DFT results

Within PBE+D3(BJ), an Al-for-Si substitution in beta-SiC (site fraction 1/16) (remark: doubtful: it includes the strain energy of another functional's geometry) is found to have a substitution energy of 1.84 eV. Within MACE-MPA-0 (machine-learned potential), a Sn-for-Tl substitution (next to 1 As and 3 P) in TlAlPAs (space group R3m) (site fraction 1/8) is found to have a substitution energy of -0.45 eV. Within GGA-PBE, Cu substituting for Pd in PdSe (space group P-3m1) (1 in 18) is found to have a substitution energy of 0.37 eV. Cl substituting for Se (site 4 of 5) in W3MoS3Se5 (space group P3m1) (1 in 15) was studied in MACE-MPA-0+D3(BJ) (machine-learned potential), where its substitution energy equals 0.14 eV.